First-principles data

1. Nb2 Si1 V3 in R3̄m: r2SCAN meta-GGA wavelength (dip in reflectance) 720 nm, reflectance (dip in reflectance) 59 %
2. La1 Mg11 Ni1 in C2/m: r2SCAN meta-GGA wavelength (dip in reflectance) 470 nm, reflectance (dip in reflectance) 68 %
3. Ag4 Al6 Ba1 in P6̄m2: r2SCAN meta-GGA wavelength (dip in reflectance) 460 nm, reflectance (dip in reflectance) 62 %
4. Ga1 Ir2 Y2 in Immm: r2SCAN meta-GGA wavelength (dip in reflectance) 500 nm, reflectance (dip in reflectance) 39 %
5. Pd1 Rh1 Zr1 in Cm: r2SCAN meta-GGA wavelength (dip in reflectance) 520 nm, reflectance (dip in reflectance) 50 %
6. Mg1 Rh2 Sc4 Zn1 in R3̄m: r2SCAN meta-GGA wavelength (dip in reflectance) 530 nm, reflectance (dip in reflectance) 36 %
7. Ni1 Ti1 in Pnma: r2SCAN meta-GGA wavelength (dip in reflectance) 480 nm, reflectance (dip in reflectance) 51 %
8. Ca1 Ir1 Sc1 in P4/nmm: r2SCAN meta-GGA wavelength (dip in reflectance) 530 nm, reflectance (dip in reflectance) 31 %
9. CaAl5 in P6/mmm: r2SCAN meta-GGA wavelength (dip in reflectance) 600 nm, reflectance (dip in reflectance) 70 %
10. Ca5 Ga2 In2 in Cmce: r2SCAN meta-GGA wavelength (dip in reflectance) 700 nm, reflectance (dip in reflectance) 51 %
11. Ag2 Ba1 O4 Sr1 in I4/mmm: r2SCAN meta-GGA wavelength (dip in reflectance) 480 nm, reflectance (dip in reflectance) 10 %
12. Au1 C2 Zn1 Zr4 in P6̄m2: r2SCAN meta-GGA wavelength (dip in reflectance) 600 nm, reflectance (dip in reflectance) 33 %
13. Al1 Y3 in P6₃/mmc: r2SCAN meta-GGA wavelength (dip in reflectance) 390 nm, reflectance (dip in reflectance) 45 %
14. As3 Au1 in Pmm2: r2SCAN meta-GGA wavelength (dip in reflectance) 630 nm, reflectance (dip in reflectance) 63 %
15. In1 Nb2 Ti1 in P4/mmm: r2SCAN meta-GGA wavelength (dip in reflectance) 410 nm, reflectance (dip in reflectance) 53 %
16. P4 Sn1 in P2₁/c: r2SCAN meta-GGA wavelength (dip in reflectance) 460 nm, reflectance (dip in reflectance) 43 %
17. Au1 Nb1 Ni1 Zn1 in P4mm: r2SCAN meta-GGA wavelength (dip in reflectance) 460 nm, reflectance (dip in reflectance) 42 %
18. AgBi3 in Imm2: r2SCAN+rVV10 wavelength (dip in reflectance) 420 nm, reflectance (dip in reflectance) 63 %
19. Ga3 La2 Mg1 Rh4 in P4̄m2: r2SCAN meta-GGA wavelength (dip in reflectance) 650 nm, reflectance (dip in reflectance) 53 %
20. CoNi in R-3m: r2SCAN meta-GGA wavelength (dip in reflectance) 470 nm, reflectance (dip in reflectance) 62 %
21. Hf2 Nb1 Zn1 in P4/mmm: r2SCAN meta-GGA wavelength (dip in reflectance) 520 nm, reflectance (dip in reflectance) 45 %
22. Ca2 Ge1 Zn3 in Fmmm: r2SCAN meta-GGA wavelength (dip in reflectance) 720 nm, reflectance (dip in reflectance) 58 %
23. Ag2Sn in I4/mmm: r2SCAN meta-GGA wavelength (dip in reflectance) 600 nm, reflectance (dip in reflectance) 61 %
24. La1 O1 P1 Rh1 in P4/nmm: r2SCAN meta-GGA wavelength (dip in reflectance) 480 nm, reflectance (dip in reflectance) 32 %